formula & case & theory & remark & result \\
\hline
CH3CHO adsorbed on Si-terminated IrSi(011) (axes b < a < c) & - & detailed balance with unit sticking on optB88-vdW//rev-vdW-DF2 & the same calculation in rev-vdW-DF2 missed its lab check on binding energies & log10 k$_{des}$(200 °C) in s⁻¹ 1.6; log10 k$_{des}$(300 °C) in s⁻¹ 4.5; log10 k$_{des}$(400 °C) in s⁻¹ 6.5 \\
a single Mo adatom on Ag(111) & - & transition-state theory on RPBE with r2SCAN+rVV10's prefactor & the same calculation in r2SCAN+rVV10 missed its lab check on barriers; only a scale, as the barrier is under 3 kT & site-to-site jump frequency per path along the easiest direction at 25 °C 4e+11 s⁻¹; site-to-site jump frequency per path along the easiest direction at 100 °C 5e+11 s⁻¹; site-to-site jump frequency per path along the easiest direction at 250 °C 6.3e+11 s⁻¹; site-to-site jump frequency per path along the easiest direction at 400 °C 7.2e+11 s⁻¹ \\
Hhfac adsorbed on Cu(111) & Hhfac: hexafluoroacetylacetone (enol) & detailed balance with unit sticking on optB88-vdW//rev-vdW-DF2 & the same calculation in rev-vdW-DF2 missed its lab check on binding energies & log10 k$_{des}$(200 °C) in s⁻¹ 10.8; log10 k$_{des}$(300 °C) in s⁻¹ 11.9; log10 k$_{des}$(400 °C) in s⁻¹ 12.6 \\
gallium zinc oxide (amorphous, 5 Ga per 1 Zn) & Zn atom (bonded to 4 O at 1.90 to 1.98 Å), defect-free, melt-quenched sample 1 & LAK on r2SCAN geometries & such values missed their lab check; a learned potential made the glass & C_Q (e²qQ/h) of ⁶⁷Zn -13.1 MHz \\
Ru(C$_{2}$H$_{5}$)(ads) → Ru(ads) + C$_{2}$H$_{5}$(ads) on Ru(10$\bar{1}$5) & - & harmonic transition-state theory on optB88-vdW//rev-vdW-DF2 & the same calculation in rev-vdW-DF2 missed its lab check on barriers & 200 °C forward rate constant, log10(k/s⁻¹) 8.9; 300 °C forward rate constant, log10(k/s⁻¹) 9.7; 400 °C forward rate constant, log10(k/s⁻¹) 10.2; 300 °C reverse rate constant per site at unit coverages, log10(k/s⁻¹) 10.0 \\
the gas-phase dissociation BH(OEt) → B(OEt) + H & - & PBE0-D3(BJ)//ωB97X-D3(BJ) & not checked against measurements & 0 K bond dissociation energy 2.51 eV \\
surface-bound SiHF on silicon-terminated Mo$_{5}$Si$_{3}$(110) & - & rev-vdW-DF2 & - & shortest Si-Mo distance (adsorbate Si, surface Mo) 2.52 Å; d_F–Si of the adsorbed species 1.63 Å; d_Si–H of the adsorbed species 1.50 Å \\
bare RuAl(110) & C atom (bonded to 2 H, N and C; C-N 1.43 Å, C-C 1.51 Å) of intact adsorbed SiH3(NEt2), coverage 1.00 per nm² & r2SCAN+rVV10 & at best metastable, as a reacted form is lower & C-H bond length (min) 1.09 Å; longest C–H bond 1.17 Å; vertical position with respect to the top non-H surface atom prior to adsorption 3.1 Å \\